Relaxed structures from a DFT study of N on O's site next to a vacancy of Al in Al2O3 (C2/m); on the Al site with 4 O at a mean 1.77 Å and the O site with 3 Al at a mean 1.83 Å

They can include metastable forms, forms that only their symmetry keeps from distorting, and reference structures, such as a clean host or a free molecule. Many lattices were held, and may come from another functional. Learned potentials proposed many of the starting structures, and made any amorphous part.

A supercell with the defect (75 Al, 1 N and 113 O atoms, net moment 2 μB), relaxed in HSE06:
189
Lattice="1.3533 11.64 -5.4554 -10.4556 5.82 -5.4297 3.1978 7.275 10.8979" pbc="T T T"
Al -8.456 14.683 -9.301
N -6.963 17.46 -7.822
O -8.062 11.627 -7.575
O -8.082 14.576 -7.557
O -8.177 17.442 -7.447
Al -5.192 13.089 -7.055
Al -5.268 16.011 -7.094
O -4.238 11.643 -6.776
O -4.295 14.564 -6.77
Al -8.357 13.062 -6.455
Al -2.439 14.554 -6.45
Al -8.365 10.153 -6.436
Al -8.43 15.886 -6.298
O -6.498 10.199 -5.838
O -6.516 13.092 -5.816
O -6.553 15.97 -5.787
O -6.557 18.924 -5.773
O -0.587 11.645 -5.677
O -8.473 8.734 -5.081
O -2.597 10.182 -5.092
O -8.503 11.629 -5.075
O -2.611 13.116 -5.087
O -2.601 16.011 -5.089
O -8.523 14.511 -5.026
Al -6.702 5.817 -4.505
Al -6.636 8.746 -4.511
Al -6.663 11.636 -4.468
Al -0.793 10.217 -4.412
Al -0.801 13.072 -4.42
Al -6.656 14.533 -4.442
Al -6.676 17.452 -4.434
Al -6.662 20.328 -4.408
O -4.795 8.756 -4.163
O 1.022 10.252 -4.232
O 1.016 13.026 -4.237
O -4.826 11.648 -4.122
O -4.831 14.552 -4.111
O -4.839 17.462 -4.119
Al -3.91 7.277 -3.847
Al -3.874 10.199 -3.843
Al -3.886 13.098 -3.839
Al -3.888 16.009 -3.85
O -6.844 4.304 -3.383
O -6.848 7.33 -3.394
O -1.095 8.74 -3.306
O -6.961 10.19 -3.341
O -6.979 13.088 -3.297
O -1.098 14.55 -3.315
O -6.986 15.999 -3.316
O -6.99 18.911 -3.288
O -6.935 21.86 -3.332
O -1.203 11.642 -3.248
O -3.504 4.365 -2.145
O -3.505 7.262 -2.135
O -3.543 10.173 -2.115
O -3.535 13.099 -2.119
O -3.523 16.015 -2.13
O -3.501 18.935 -2.13
Al -6.531 10.141 -1.663
Al -0.666 5.773 -1.603
Al -6.643 7.225 -1.649
Al -0.688 8.702 -1.609
Al -0.684 11.628 -1.602
Al -6.566 13.092 -1.598
Al -0.687 14.548 -1.622
Al -6.536 16.047 -1.64
Al -0.675 17.454 -1.62
Al -6.573 18.978 -1.582
Al -6.555 21.976 -1.584
O 0.249 4.301 -1.34
O -5.662 5.807 -1.309
O 0.253 7.251 -1.309
O -5.668 8.673 -1.313
O 0.24 10.168 -1.29
O -5.67 11.623 -1.286
O 0.244 13.092 -1.302
O -5.669 14.564 -1.292
O 0.269 16 -1.321
O -5.64 17.506 -1.32
O -5.655 20.445 -1.333
Al -3.818 5.806 -1.003
Al -3.824 8.7 -0.996
Al -3.804 11.633 -0.991
Al -3.806 14.558 -0.995
Al -3.803 17.485 -0.996
Al -3.82 20.402 -0.979
Al 2.025 13.169 -0.869
O -1.978 2.924 -0.384
O -1.962 5.811 -0.362
O -1.978 8.72 -0.361
O -7.868 10.128 -0.433
O -1.978 11.632 -0.358
O -1.977 14.554 -0.381
O -1.97 17.455 -0.378
O -7.832 13.089 -0.237
O -3.956 7.265 0.375
O -3.971 10.184 0.381
O 1.923 11.634 0.398
O -3.97 13.094 0.361
O 1.94 14.579 0.386
O -3.968 16.002 0.369
O -3.956 18.921 0.368
O -3.926 21.815 0.379
Al -7.952 11.446 0.812
Al -2.097 4.334 0.975
Al -2.12 7.246 0.992
Al -2.125 10.163 0.993
Al -2.129 13.088 0.991
Al -2.123 16.012 0.988
Al -2.115 18.915 0.997
O -0.251 4.297 1.346
O -6.187 8.733 1.328
O -0.271 10.152 1.344
O -6.227 11.652 1.348
O -0.278 13.096 1.308
O -6.221 14.549 1.344
O -0.269 16.019 1.303
O -6.182 17.486 1.316
O -0.256 18.907 1.306
O -6.166 20.433 1.342
O -0.273 7.23 1.351
Al 0.655 2.762 1.562
Al 0.669 5.762 1.609
Al -5.248 7.276 1.617
Al -5.252 10.186 1.628
Al 0.624 11.631 1.631
Al -5.255 13.1 1.604
Al 0.629 14.558 1.63
Al -5.254 16.028 1.617
Al 0.668 17.457 1.623
Al -5.252 18.963 1.614
Al 0.643 8.686 1.656
O -2.419 5.796 2.132
O -2.416 8.707 2.133
O -2.394 11.624 2.117
O -2.393 14.555 2.107
O -2.412 17.462 2.124
O -2.399 20.351 2.135
O -4.71 13.093 3.233
O 1.03 2.838 3.309
O 1.072 5.816 3.339
O -4.82 10.184 3.311
O 1.057 11.656 3.319
O 1.072 14.557 3.313
O -4.826 16.008 3.299
O 1.126 17.475 3.305
O 1.108 20.363 3.315
O 1.073 8.712 3.366
Al -2.028 8.722 3.84
Al -2.005 11.642 3.823
Al -1.992 14.557 3.813
Al -1.99 17.473 3.831
O -1.084 7.266 4.145
O -1.072 10.171 4.116
O -1.064 13.095 4.098
O -1.053 16.015 4.091
O -6.924 11.727 4.194
O -6.926 14.467 4.193
Al 0.743 4.321 4.378
Al 0.742 10.228 4.43
Al -5.098 11.668 4.409
Al -5.097 14.523 4.399
Al 0.736 7.264 4.492
Al 0.76 13.122 4.466
Al 0.781 16.021 4.458
Al 0.858 18.918 4.466
O 2.599 10.234 5.012
O -3.286 11.617 5.045
O -3.281 14.572 5.032
O -3.311 8.715 5.082
O 2.59 13.109 5.089
O 2.579 16.002 5.064
Al -7.257 13.096 5.452
O -5.293 13.097 5.665
O 0.612 11.624 5.822
O 0.603 14.548 5.815
O 0.666 5.859 5.873
O 0.677 8.674 5.889
Al 2.507 8.926 6.258
Al -3.45 10.153 6.416
Al 2.45 14.594 6.437
Al 2.432 11.704 6.469
O -1.59 10.149 6.731
O -1.622 13.095 6.722
Al -0.68 8.717 7.084
Al -0.723 11.637 7.051
O 2.174 10.16 7.557
O 2.138 13.121 7.586
Al 2.548 10.046 9.302
